Computed values

Q: What does r2SCAN meta-GGA give for the (001) CuAl3As2Se2 surface in P-4m2, No. 115?
A: The E_surf is 0.3 J m⁻².

Q: What does DFT (PBEsol) give for the (01-15) surface of YHf3N4 in R-3m?
A: The E_surf is 2.0 J m⁻².

Q: What does r2SCAN meta-GGA give for the (100) CuCo4Se8 surface in F-43m, No. 216 (non-spin-polarized)?
A: The E_surf is 0.4 J m⁻².

Task: estimate the r2SCAN meta-GGA result for the (10-10) surface of Ca2Pd6As3 in P-62m.
Answer: E_surf 0.9 J m⁻²

Q: What does r2SCAN meta-GGA give for the (100) KPd2Pb2 surface in C2/m, No. 12?
A: The E_surf is 0.4 J m⁻².

Q: What does r2SCAN meta-GGA give for the (10-1) La2RhAu surface in P21/m, No. 11?
A: The E_surf is 0.9 J m⁻².

Task: estimate the r2SCAN meta-GGA result for the (112) IrCu2Ga7 surface in P4/mnc, No. 128.
Answer: E_surf 0.9 J m⁻²

Task: estimate the r2SCAN meta-GGA result for the (221) surface of CsCl-type GdAl in Pm-3m.
Answer: E_surf 1.2 J m⁻²